Simulation summary

orthorhombic Ba2HgAsBi (Cmc2_1, orthorhombic), (100) surface plane, 7.2 Å film / PBEsol / IP: 3.53 eV
tetragonal RhRuSrSi2 (I-4m2, tetragonal), (100) surface plane, 6.2 Å film / MGGAC / workfunction: 3.88 eV
Zr2CoZn (P4/mmm), In substituting for Zn, 1 in 8 / PBEsol / a-axis lattice constant: 3.214 Å / c lattice constant: 6.579 Å / doped-site bond distance d_avg, averaged over the 8 nearest neighbours: 2.937 Å / atomic volume change ΔΩ/Ω0: 1.583 %
Al2BAs3 (Imm2), (010) surface, 11.4 Å film / optPBE-vdW / conduction band minimum below the vacuum level: 4.18 eV
rock-salt indium(III) nitride, vanadium-on-In substitution, 1 in 16 / PBEsol / density of states within about 0.4 eV of the Fermi energy: 0.149 states/eV per atom / spin polarization P close to the Fermi level: 86.13 % / net spin magnetisation per cell: 1.914 μB / max. atomic spin moment ms: 1.643 μB
orthorhombic ordered NbAs0.375P0.625 (Pmm2, orthorhombic), Sb-on-P substitution (site 3 of 5), 20% Sb / r2SCAN+D3(BJ)-ATM / density of states within about 0.4 eV of the Fermi energy: 0.300 states/eV per atom
orthorhombic MoV2HfO10 (Pmn2_1, orthorhombic) / r²SCAN / a-axis lattice constant: 5.591 Å / lattice constant b: 11.95 Å / c lattice constant: 7.031 Å
triclinic Al4GaInSb6 (P1, triclinic), neutral vacancy on the Al sublattice (site 4 of 4), 24-atom cell, from the pure elements / HSE06 (remark: doubtful: it includes the strain energy of another functional's geometry) / formation energy E_f: 3.24 eV
Sc2IrAg (P4/mmm), Pb substituting for Ag, 1 in 8 / SOGGA (remark: doubtful: it includes the strain energy of another functional's geometry) / substitution energy E_sub: 0.32 eV
tetragonal BiPd2Zr4Sb5 (I-42m, tetragonal) / PET-OMat-S (machine-learned potential) / mean atomic volume: 23.1 A^3/atom
triclinic Al2Fe3Si3 (P-1, triclinic), Sb-on-Si substitution (6-fold site), 1 in 12 / PBEsol / substitution energy E_sub: 1.95 eV
RhPt2 (I41/amd) / r²SCAN / formation enthalpy: -0.01 eV per atom
triclinic P2S7 (P-1, triclinic), Cl-on-S substitution (site 3 of 7), 1 in 28 / HSE06+D3 / a-axis lattice constant: 6.329 Å / lattice constant b: 6.517 Å / c lattice constant: 11.57 Å / doped-site bond distance d_avg, averaged over the 2 nearest neighbours: 2.624 Å / atomic volume change ΔΩ/Ω0: 3.206 %
CaMgPt2Al2 (P-3m1), (10-10) surface, 3.8 Å film / r²SCAN / γ_surf: 1.64 J m-2
tetragonal GaZn4Ca5 (P4/mmm, tetragonal), (110) surface plane, 10.2 Å film / PET-OMat-S (machine-learned potential) / γ_surf: 0.55 J m-2
rhombohedral HfMgAs2 (R-3m, rhombohedral), (11-20) surface plane, 7.6 Å film / PBEsol / conduction band minimum below the vacuum level: 4.34 eV
B2 InRh, Bi-on-In substitution, 1 in 16 / SCAN+rVV10 (remark: doubtful: it includes the strain energy of another functional's geometry) / substitution energy E_sub: 2.21 eV
orthorhombic GaIn2Ag3Au3Y3 (Imm2, orthorhombic) / HSE06 / formation enthalpy: -0.59 eV per atom
trigonal SnIn6Au2 (P-3m1, trigonal), (10-10) surface plane, 4.0 Å film / r²SCAN (remark: doubtful) / density of states within about 0.2 eV of the Fermi energy: 0.493 states/eV per atom
orthorhombic MnPO4 (manganic phosphate) (Pnma, orthorhombic) / HSE06 (remark: not the ground state; doubtful) / computed largest energy gap near the Fermi level: 1.993 eV
monoclinic Sb2SeTe2 (P2/m, monoclinic) / r2SCAN+D3(BJ) / formation enthalpy: -0.16 eV per atom
Ca3Ga2O6 (I4/mmm) / SevenNet-0 (machine-learned potential) / bulk elastic modulus: 125 GPa
tetragonal SnNi2La2 (P4/mbm, tetragonal), (100) surface plane, 3.7 Å film / PET-OMat-S (machine-learned potential) / γ_surf: 0.91 J m-2
monoclinic Ni7Pt2Mn2 (C2/m, monoclinic) / r²SCAN / a-axis lattice constant: 8.152 Å / lattice constant b: 3.648 Å / c lattice constant: 9.315 Å / crystallographic density Dx: 11.32 g/cm³ / average nearest-neighbor distance: 2.498 Å / β angle of the conventional unit cell: 105.3 deg
Co2AlSi (P4/mmm), (110) surface, 11.4 Å film / PBEsol / average nearest-neighbor distance: 2.345 Å / film thickness (nucleus to nucleus): 9.877 Å / shortest interatomic contact: 2.243 Å
monoclinic As2S2O (C2, monoclinic) / PBEsol+D3(BJ) / me*: 0.39 m_e
monoclinic Sn2TaZrSe8 (P2/m, monoclinic), neutral vacancy on the Se sublattice (next to 2 Sn and 1 Ta), 36-atom cell / r2SCAN+D3(BJ) / density of states within about 0.4 eV of the Fermi energy: 0.168 states/eV per atom
LaLuCr2CSi2 (Cmcm) / r2SCAN+rVV10 / computed band gap: 0.00 eV
HfNb2TiO8 (Imm2), (100) surface, 10.1 Å film / r2SCAN+rVV10 / computed band gap: 0.00 eV
orthorhombic ordered Cd0.5Zn0.5Te (Pmc2_1, orthorhombic), (010) surface plane, 7.7 Å film / LDA (remark: doubtful: it includes the strain energy of another functional's geometry) / γ_surf: 0.41 J m-2
spinel zinc gallate (Fd-3m, cubic), Se-on-O substitution, 1 in 16 / PBEsol / substitution energy E_sub: 4.53 eV
rhombohedral Po2Bi2S (R-3m, rhombohedral), 2D slab, 2 layers / HSE06+D3 / computed Eg (direct): 0.864 eV / harmonic average of the effective mass of holes over crystal directions: 0.238 m_e